First-principles data

| formula | space group | case | functional | remark | hole eff. mass (directional harmonic avg.) [m_e] |
|---|---|---|---|---|---|
| K₂TaNbO₆ (potassium tantalum niobium oxide) | Cm | ε_[001] = -1%, uniaxial | r2SCAN+D3(BJ)-ATM | doubtful | 1.548 |